When CrCuAl (P4/nmm, No. 129) is calculated with r²SCAN, the unit cell dimension a is 2.944 Å and the lattice parameter c is 8.504 Å.